Simulation summary

## CaTiO₃ (space group R3c)
r²SCAN, for one domain at 0 K results
absolute value of the piezoelectric charge constant d33 along the c axis: 30.5 pC/N

## θ-CuGa₂
r2SCAN meta-GGA results
density: 7.39 g/cm³
energy relative to competing phases: 20 meV per atom
N(EF): 0.24 per eV per atom

## SrAgBi2O6 (space group Cmmm), wavelength: 633, thickness: 200
DFT (PBEsol) results
minimum plasma energy over polarizations: 1.93 eV
ratio of the second-largest to the largest principal plasma energy: 0.91
power reflection coefficient at 633 nm: 19 %
localized surface plasmon resonance quality factor −ε1/ε2 at 633 nm: 0.00
CIELAB L*: 50
red–green coordinate a*: 2

## K2BaSbH (space group P4/mmm)
HSE06 hybrid DFT results
formation energy: -0.63 eV atom⁻¹

## NaCa₄(BO₃)₃ (space group Ama2)
r2SCAN meta-GGA results
total (electronic + ionic) dielectric constant: 15.1

## NaBa₄Nb₃O₁₂ (space group R3m)
r2SCAN meta-GGA results
frequency of the highest optical mode at q = 0 neglecting LO–TO splitting: 812 cm⁻¹
frequency of the most intense Raman mode in the 120–400 cm⁻¹ range: 259 cm⁻¹
Raman efficiency of the most intense line between 120 and 400 cm⁻¹: 115.9 10⁻⁹ per cm and steradian
total Raman dS/dΩ (non-LO modes, 120–400 cm⁻¹): 680.5 10⁻⁹ per cm and steradian
area of the dominant Raman band in the 120–400 cm⁻¹ window normalised to the whole-spectrum area: 9 %

## Lu3Th (space group Pm-3m)
r²SCAN with the coupling to phonons results
Sommerfeld constant γ from r2SCAN: 17.24 mJ/(mol K²)

## Hg₂Ta₂SeS₃ (space group Pc), wavelength: 1016, thickness: 10
r²SCAN+rVV10, for the best-conducting or the mean polarisation results
lowest plasmon energy ħω_p (highest-conductivity or averaged polarization): 2.05 eV